Compound & Symmetry & Case & Method & Remark & Result \\
\hline
TaV2CN2 & P3m1 & - & MACE-MPA-0 (machine-learned potential) & - & lowest optical phonon at the zone centre (negative if imaginary) 105.3 cm⁻¹ \\
C$_{2}$GaNb & P6$_{3}$mc & - & GGA-PBE & doubtful: the gap is so narrow that the bands may be inverted & mean electron effective mass 0.34 electron masses \\
InN$_{5}$Sc$_{3}$Y & Cm & - & GGA-PBE & - & mean electron effective mass 0.37 electron masses \\
Ta2NbC3 & P-6m2 & on the lattice of Ta2NbN3 & DFT-LDA & - & calculated band gap 0.00 eV \\